DFT results

OsK<sub>2</sub>O<sub>2</sub>Cl<sub>4</sub>(101) slab in I4/mmm, 16.3 Å film; HISS (remark: doubtful: the cells may differ in a second way, such as a distortion that only some of them made, so their differences needn't come from the stated change); calculated E<sub>g</sub>: 4.17 eV
SrAgCu in P-6m2, (11-20) surface, 8.9 Å film; DFT (r2SCAN); mean nearest-neighbour (NN) spacing: 2.795 Å; slab thickness d between the centres of the outermost atoms: 6.809 Å; minimum interatomic distance: 2.575 Å